methylated amorphous SiO₂ as a model for SiOCH, with 2.8 Si–CH₃ nm⁻² and 1.4 OH nm⁻², reaction O-H* + MoO2Cl2 → O-MoO2Cl* + HCl at a full inhibitor layer of butylphosphonic acid (bound by BuPO3H2 + OH* → PC4H10O3* + H2O; 0.7 per nm²), 1.45 nm² of surface per supercell / optB88-vdW//r²SCAN+rVV10 (remark: not checked against measurements; one patch of a glass that a learned potential made; the separated products may be too high; the slab may have a lower form) / reaction energy from the separated reactants to the separated products: 0.37 eV